Computed values

crystal	space group	system	functional	remark	result
amorphous phase of MgSiO3	-	one He atom, at one cell's bottleneck, in a ring of 2 Mg, 3 Si and 5 O atoms, centred 1.82 Å from the nearest atom of the undisturbed glass, closest contact He to Mg 1.88 Å	r2SCAN+rVV10	not checked against measurements; a learned potential made the glass	barrier to permeation (highest point of the easiest path through the glass, relative to the free gas) 0.76 eV; barrier to diffusion (highest point of the easiest path through the glass, relative to the lowest site) 0.79 eV; zero-point correction to the barrier to permeation 0.07 eV
amorphous InGaZnO4 surface model (OH coverage = 6.9 nm⁻²)	-	band of the bend of OH bonded to Ga (one mode per cell) at the reacting site after the step O-SiH3* + H2O → O-SiH2(OH)* + H2 (earlier: SiH3(NiPr2) binds at O-H and loses NiPr2 as HNiPr2), A_cell = 1.2 nm²	GGA-PBEsol	not checked against measurements; one small patch, and a learned potential made the glass; the product may have lower forms	infrared intensity (per cell, field normal to the surface) 10 km/mol
monoclinic ZrO2	P21/c	Cl on O's site next to interstitial O, charge -2, spin 1/2, on the O site with 3 Zr at a mean 2.09 Å, about C1 symmetry, nucleus: Zr with 7 O at 2.05 to 2.28 Å, 5.63 Å from the atom with the most spin	PBEsol on HSE06 geometries	not checked against measurements	quadrupole coupling eQVzz/h of ⁹¹Zr -23.9 MHz
zincblende ZnS with 50% Mg cation substitution	-	zero external stress, random alloy modelled by one Zn24Mg24S48 SQS	r2SCAN+rVV10	-	volume per cation site 41.77 Å³
H3PO4 attack in water on the Si-O bond of SiF-O at a corner of the otherwise H-terminated prism Si6O9, on its inter-triangle edge (cluster model of SiO2)	-	3 added explicit waters, c(etchant) = 1 mol/L, associative path instead of the lowest path located	ωB97M-V/SMD//B3LYP-D4	this method missed its lab check	Gibbs energy barrier at 25 °C (largest rise from the reactants or any minimum reached first) 79.5 kJ/mol
4H-SiC(0001), with one OH on each top Si atom	-	ordered monolayer of the aminosilane C8H21NSi (O-H* + R-SiMe2(NMe2) → O-SiMe2R* + HNMe2, R = butyl), 2.04 molecules per nm², 1 per cell	rev-vdW-DF2	this kind of calculation missed its lab check; on the hexagonally stacked one of this polytype's two terraces	monolayer thickness (from the uncoated surface's top atom to the molecules', not counting H) 5.9 Å
gaseous Co(iPr-amd)2⁺	-	triplet, cation of: bis(N,N'-diisopropylacetamidinato)cobalt	ωB97M-V//ωB97X-D3(BJ)	-	electronic energy of the quintet relative to the triplet 0.18 eV
amorphous SnO2	-	reaction Sn-O + H2 → Sn-H + H-O of one molecule with one Sn-O bond, at one typical bond	PBE0-D3(BJ) on r2SCAN+rVV10 geometries	barely checked against measurements; a learned potential made the glass; probably about 0.2 eV too low, to judge by coupled cluster on molecules; the search is unsure in glasses with a metal; reducing the cations instead may be far more favourable; many such bonds gave no path; the attacked bond doesn't fully break	transition-state energy (relative to the free gas and the empty glass) 2.13 eV
Si–Si bond scission by HF2⁻ in water for the silicon model cluster Si(SiH3)(OH)2–SiH3	-	4 additional explicit water molecules, 1 M etchant, associative mechanism	PBE0-D3(BJ)/SMD//B3LYP-D4	this method missed its lab check; the change with temperature is unreliable	log10 of the Eyring rate per bond in s⁻¹ (80 °C, 1 mol/L of etchant) 4.1
fragmentation of surface-bound Al(CH3CH(CH2)CH3)3Cl into Al(CH3CH(CH2)CH3)2Cl and CH3CH(CH2)CH3 adsorbates on the aluminum-terminated (10-11) face of Ni2Al3	-	-	RPBE//rev-vdW-DF2	an earlier saddle may be higher	activation barrier from the adsorbed reactant 0.35 eV
the reaction N2H4* → 2 NH2* on Mo(110) precovered with 1.1 PhMe per nm²	-	1.75 nm² cell	optB88-vdW//rev-vdW-DF2	the same calculation in rev-vdW-DF2 missed its lab check on clean surfaces' barriers; any barrier to entering the layer is left out	energy of the transition state relative to the gas-phase reactant -1.28 eV
amorphous oxide with a metal composition of In:Ga:Zn = 2:3:1	-	O atom (bonded to 1 In, 1 Ga and 1 Zn; to 1 In, 1 Ga and 2 Zn without the defect; 3.25 Å from the defect) at an O vacancy with one H 4.2 Å away (charge -1; as H on metal; the missing O was bonded to 2 In and 2 Ga; the metals nearest to the vacant site are In at 1.6 Å, Zn at 1.8 Å, Ga at 1.9 Å, Ga at 3.1 Å and Ga at 3.6 Å)	r²SCAN	not checked against measurements; a learned potential made the glass; it may ionize in a larger cell; metals trap two of the electrons, and in HSE06 such forms are almost never as stable as charge +1; without the cell's charged background, about 0.2 eV higher per unit of positive charge; with the core hole its sign may differ	initial-state O 1s binding-energy shift (relative to its element's mean in the defect-free film) -0.69 eV; initial-state O 1s binding-energy shift (relative to the same atom without the defect) -0.55 eV